First-principles data

- WSSe, free-standing 2D crystal, isotropic in-plane strain of -0.75%: Stillinger-Weber (force field) elastic strain energy 1.588 meV atom⁻¹, mean in-plane stress (σxx + σyy)/2 (negative in compression) -1.166 N/m